[a model fitted to full electron-phonon transport (PBEsol, on bands fitted to HSE06's, with spin-orbit coupling)] ordered In0.2Al0.8Sb in I-4, tetragonal, carriers: holes: highest direction-averaged hole power factor (PF), modeled by a fit to full matrix elements = 25 μW/(cm K²)
[a model fitted to full electron-phonon transport (PBEsol, on bands fitted to HSE06's)] SiC in Pbam, orthorhombic, carriers: holes: highest direction-averaged hole power factor (PF), modeled by a fit to full matrix elements = 32 μW/(cm K²)
[a model fitted to full electron-phonon transport (PBEsol, on bands fitted to HSE06's)] LiAlSi2C3 in Cmc21, orthorhombic, carriers: holes: highest direction-averaged hole power factor (PF), modeled by a fit to full matrix elements = 25 μW/(cm K²)
[a model fitted to full electron-phonon transport (PBEsol, on bands fitted to HSE06's, with spin-orbit coupling)] ZrCoAs in F-43m, cubic, carriers: holes: highest direction-averaged hole power factor (PF), modeled by a fit to full matrix elements = 49 μW/(cm K²)
[a model fitted to full electron-phonon transport (PBEsol, on bands fitted to HSE06's)] SiP in P63/mmc, carriers: holes: highest direction-averaged hole power factor (PF), modeled by a fit to full matrix elements = 15 μW/(cm K²)
[a model fitted to full electron-phonon transport (PBEsol, on bands fitted to HSE06's, with spin-orbit coupling)] 1T-PtS2: highest direction-averaged hole power factor (PF), modeled by a fit to full matrix elements = 17 μW/(cm K²)